Simulation summary

PBE gives orthorhombic WTi3O8 (C222) (remark: doubtful) a DOS within ~0.4 eV of EF of 0.504 states/eV per atom and a spin polarization around the Fermi energy of 49.03 %.

RPBE predicts that monoclinic Pt5Si6 (C2/c) (6 GPa) has a DOS within ~0.4 eV of EF of 0.314 states/eV per atom.

LDA gives cubic Ba4Bi3 (I-43d) (in the unit cell of Sr4Bi3) (remark: doubtful: the average over energy may be far from the value at the Fermi level itself, and can even change the other way) a DOS within ~0.4 eV of EF of 0.561 states/eV per atom.

LDA predicts that rhombohedral LiMg2Mn3O8 (R3m) (15 GPa) has a DOS within ~0.4 eV of EF of 0.200 states/eV per atom, a spin polarization around the Fermi energy of -97.15 % and a largest on-site spin moment of 2.146 μ_B.

PW91 predicts that rhombohedral AuCuSn2 (R-3) has a DOS within ~0.4 eV of EF of 0.351 states/eV per atom.

rev-vdW-DF2 predicts that rhombohedral TaV6N7 (R-3) has a DOS within ~0.4 eV of EF of 0.692 states/eV per atom.

PBE predicts that hexagonal Ta3AlC2 (P6_3/mmc) ((0001) plane strained biaxially by +2%) has a DOS within ~0.4 eV of EF of 0.261 states/eV per atom.

PBEsol gives rhombohedral CrTaC2 (R-3m) (AFM, alternating (11-20) planes) a DOS within ~0.4 eV of EF of 0.447 states/eV per atom, a largest on-site spin moment of 1.579 μ_B and a ΔE vs. ferromagnetic start of -12.26 meV per Cr atom.

r2SCAN predicts that rhombohedral iron platinum (FePt) (R-3m) (spin-polarized, FM) has a DOS within ~0.4 eV of EF of 0.741 states/eV per atom, a spin polarization around the Fermi energy of -58.32 % and a largest on-site spin moment of 3.099 μ_B. As measured, FePt (chemically ordered) has an ordered moment of 2.8 μB (for Fe, neutron diffraction).

PBE+D3(BJ) gives As2PCl (P3m1) (on the lattice of As2PBr) a DOS within ~0.4 eV of EF of 0.378 states/eV per atom.

PBEsol gives orthorhombic WTiO4 (Pmn2_1) ((001) plane strained biaxially by +2%) a DOS within ~0.4 eV of EF of 0.451 states/eV per atom, an E_strained − E_unstrained of 7.251 meV/atom and an average in-plane stress (σxx + σyy)/2 (tensile > 0) of 5.639 GPa.

PBEsol predicts that tetragonal RuCo2NiSi8 (P4/mmm) has a DOS within ~0.4 eV of EF of 0.340 states/eV per atom.

PBE gives V2TaNbO8 (Immm) (-0.8% uniaxial strain along [001]) a DOS within ~0.4 eV of EF of 0.519 states/eV per atom, a spin polarization around the Fermi energy of 88.04 %, a largest on-site spin moment of 1.675 μ_B, an E_strained − E_unstrained of 0.928 meV/atom and a stress along the uniaxial loading direction (positive for tension) of -2.544 GPa.

PBE gives tetragonal Co3Pd2 (I4/mmm) (spin-polarized, FM) a DOS within ~0.4 eV of EF of 1.050 states/eV per atom, a spin polarization around the Fermi energy of -66.43 % and a largest on-site spin moment of 1.919 μ_B.

PBEsol gives tetragonal Pb3Au2O5F2 (I4/mmm) a DOS within ~0.4 eV of EF of 0.141 states/eV per atom.

GFN1-xTB (tight binding) gives orthorhombic Mo3SnS4Se4 (Pmm2) (remark: doubtful: it relaxed to a cell whose proportions differ from the given one's by over 8%) a DOS within ~0.4 eV of EF of 0.288 states/eV per atom, a VRH shear modulus G of 16.88 GPa and a polycrystalline Young's modulus (Hill) of 45.47 GPa.

r2SCAN gives monoclinic Pb3Ru2S7 (C2/m) (1 GPa) a DOS within ~0.4 eV of EF of 0.512 states/eV per atom.

LDA gives monoclinic Ti6CN5 (P2/m) (-1.5% [010] uniaxial strain) a DOS within ~0.4 eV of EF of 0.385 states/eV per atom.

rev-vdW-DF2 predicts that rhombohedral Cu4SnBi10 (R3m) (in the unit cell of Cu4SnSb10) has a DOS within ~0.4 eV of EF of 0.554 states/eV per atom.

PBEsol gives Hf2CN (C2/m) a DOS within ~0.4 eV of EF of 0.204 states/eV per atom.

optB88-vdW predicts that monoclinic Ta2Pt2SSe7 (Pm) ((001) plane strained biaxially by +2.25%) has a DOS within ~0.4 eV of EF of 0.364 states/eV per atom.

LAK predicts that hexagonal ZrWN2 (P-6) has a DOS within ~0.4 eV of EF of 0.148 states/eV per atom.

PBE gives trigonal Si2CGe (P3m1) (+1% biaxial (0001) strain at constant perpendicular cell length) a DOS within ~0.4 eV of EF of 0.219 states/eV per atom.

PBE gives TaW3S8 (Pmm2) (remark: doubtful) a DOS within ~0.4 eV of EF of 0.217 states/eV per atom.